Task: estimate the r2SCAN+rVV10 result for the reaction In-O + NH3 → In-NH2 + H-O of one molecule with one In-O bond in amorphous InGaZnO4 (lowest found in a search over such bonds) (remark: this method missed its lab check on reaction energies; a learned potential made the glass; the search is unsure in glasses with a metal; the attacked bond doesn't fully break; includes a lasting rearrangement of the glass).
Answer: energy of reaction from the separated gas molecule and glass, negative when energetically favored -0.20 eV

Q: What does DFT-r2SCAN give for TiSi2 (Cmcm) (C49-type, a < c < b, sheared along [100] on (010), with the other five stress components relaxed)?
A: The Ti-Si bond length (most elongated bond of this type) under a shear strain of 0% is 2.658 Å, the Ti-Si bond length (most elongated bond of this type) under a shear strain of 1.4% is 2.676 Å, the Ti-Si bond length (most elongated bond of this type) under a shear strain of 3.5% is 2.705 Å, the Ti-Si bond length (most elongated bond of this type) under a shear strain of 7% is 2.758 Å, the Ti-Si bond length (most elongated bond of this type) under a shear strain of 10.5% is 2.817 Å and the Ti-Si bond length (most elongated bond of this type) under a shear strain of 14% is 2.883 Å.